Calculated properties

- monoclinic ZnGaInO4 (P2/m, no. 10), oxygen-site phosphorus (P_O), Ga and Zn ordered in rows, charge -1, on the O site with 1 Zn at 1.98 Å and 3 In at 2.15 to 2.17 Å, atom: Zn with 4 O at 2.00 to 2.10 Å and 1 P at 2.17 Å, 2.2 Å from the defect: PBEsol ΔSCF on r²SCAN geometries (remark: such values missed their lab check, which had only other elements) binding-energy shift of the Zn 2p photoemission peak from its position in the defect-free material -0.19 eV